## MgCuO2 (Cmme, No. 67), Li_Cu defect, site fraction 1/8
vdW-DF-cx results
DOS within ~0.4 eV of EF: 0.249 states/eV per atom

## AuBiOS (Cmme, No. 67)
r2SCAN+SOC results
DOS within ~0.4 eV of EF: 0.050 states/eV per atom

## CaY2Rh9 (C2/m, No. 12)
HSE06 results
DOS within ~0.4 eV of EF: 0.632 states/eV per atom

## W2Ru3Co3 (P-6m2, No. 187)
HSE12s results
DOS within ~0.4 eV of EF: 0.404 states/eV per atom

## Rh2Al5 (P63/mmc, No. 194), Pd_Al defect (next to 8 Al and 4 Rh), site fraction 1/20
HSEsol results
DOS within ~0.4 eV of EF: 0.252 states/eV per atom

## Ca3RhZn3 (P-1, No. 2), Al_Zn defect (3-fold site), site fraction 1/12
HSE06 results
DOS within ~0.4 eV of EF: 0.504 states/eV per atom

## TaMo4Se10 (P1, No. 1)
r2SCAN+D3(BJ) results
DOS within ~0.4 eV of EF: 0.334 states/eV per atom

## Hf7TiC6N2 (Cm), neutral N vacancy (site 1 of 2), 32-atom cell
PBEsol results
DOS within ~0.4 eV of EF: 0.185 states/eV per atom

## L12 Fe3Pt, Ru_Fe defect, site fraction 1/24
PBEsol results
DOS within ~0.4 eV of EF: 1.271 states/eV per atom
spin polarisation of the electronic states near the Fermi level: -17.27 %
net spin magnetic moment per cell: 59.87 μB
largest atomic spin magnetic moment: 2.688 μB

## Sr2PdNiAs4 (Pm, No. 6), Cu_Pd defect, site fraction 1/4
r2SCAN+SOC results
DOS within ~0.4 eV of EF: 0.386 states/eV per atom

## hcp nickel, Mn_Ni defect, site fraction 1/36
r2SCAN results
DOS within ~0.4 eV of EF: 1.339 states/eV per atom
spin polarisation of the electronic states near the Fermi level: -76.95 %
net spin magnetic moment per cell: 27.38 μB
largest atomic spin magnetic moment: 3.544 μB

## NiPtSi4 (P4/mmm, No. 123)
OFR2 results
DOS within ~0.4 eV of EF: 0.292 states/eV per atom

## Mo2Rh3Co3 (P-6m2), neutral Co-on-Mo antisite (site 2 of 2), 24-atom cell
r2SCAN+rVV10 results
DOS within ~0.4 eV of EF: 0.699 states/eV per atom
spin polarisation of the electronic states near the Fermi level: -19.73 %
net spin magnetic moment per cell: 13.81 μB
largest atomic spin magnetic moment: 2.138 μB

## LaIrSiN (P4/nmm, No. 129), Pb_Ir defect, site fraction 1/8
HSE06 results
DOS within ~0.4 eV of EF: 0.265 states/eV per atom

## Zr3Te2 (I4/mmm, No. 139), neutral Va_Zr defect (13-fold site), supercell size: 25 atoms
LDA results
DOS within ~0.4 eV of EF: 0.820 states/eV per atom

## Ni3GeSi2 (P21/m, No. 11), neutral Ge_Ni defect (next to 1 Ge, 4 Ni and 5 Si), supercell size: 24 atoms
r2SCAN results
DOS within ~0.4 eV of EF: 0.404 states/eV per atom

## PtAl3 (Cmcm), neutral Pt vacancy, 32-atom cell
HSE06 results
DOS within ~0.4 eV of EF: 0.238 states/eV per atom

## La2Pt2Pd4B (I4/mmm, No. 139)
AM05 results
DOS within ~0.4 eV of EF: 0.351 states/eV per atom

## Cu3SbSe4 (I-42m, No. 121), Pd_Sb defect, site fraction 1/4
HSE06 results
DOS within ~0.4 eV of EF: 0.186 states/eV per atom

## In2Bi2Te5 (P-3m1), Sn substituting for In, 1 in 8
r2SCAN+rVV10 results
remark: doubtful
DOS within ~0.4 eV of EF: 0.325 states/eV per atom

## Ti6IrNi (Pm-3, No. 200)
PBEsol results
DOS within ~0.4 eV of EF: 1.288 states/eV per atom

## Al2C (P63/mmc), neutral C vacancy, 54-atom cell
HISS results
DOS within ~0.4 eV of EF: 0.139 states/eV per atom

## Pd3Ni5Ge4 (Pm, No. 6), Pt_Pd defect (site 1 of 3), site fraction 1/6
optB88-vdW results
DOS within ~0.4 eV of EF: 0.489 states/eV per atom

## LaAl4 (I4/mmm)
HSE06 results
DOS within ~0.4 eV of EF: 0.409 states/eV per atom

## Y2Au3Zn4Al (P-4m2, No. 115), Ag_Zn defect (site 3 of 3), site fraction 1/16
HSEsol results
DOS within ~0.4 eV of EF: 0.396 states/eV per atom

## TiV2Mn (Immm, No. 71), neutral vanadium-on-manganese antisite, supercell size: 36 atoms
v2-sregTM results
DOS within ~0.4 eV of EF: 1.077 states/eV per atom

## NbNi14Zn (P4/mmm, No. 123), neutral H_i defect, supercell size: 32 atoms
r2SCAN results
DOS within ~0.4 eV of EF: 0.931 states/eV per atom
spin polarisation of the electronic states near the Fermi level: -66.01 %
net spin magnetic moment per cell: 13.14 μB
largest atomic spin magnetic moment: 0.997 μB

## ZrZnInAl (Pmmm), Au substituting for Zn, 1 in 8
PBEsol results
DOS within ~0.4 eV of EF: 0.285 states/eV per atom

## PdIn6 (P4/mmm), neutral In vacancy (site 1 of 3), 28-atom cell
AM05 results
DOS within ~0.4 eV of EF: 0.452 states/eV per atom

## PdTe5 (P2/m, No. 10)
vdW-DF3-opt1 results
DOS within ~0.4 eV of EF: 0.436 states/eV per atom

## Sr3CaZn4 (P4/mmm), W substituting for Ca, 1 in 4
PBEsol results
DOS within ~0.4 eV of EF: 0.718 states/eV per atom

## Zr2TiMo3N6 (P312), neutral Mo vacancy (site 2 of 3), 36-atom cell
mBEEF results
DOS within ~0.4 eV of EF: 0.354 states/eV per atom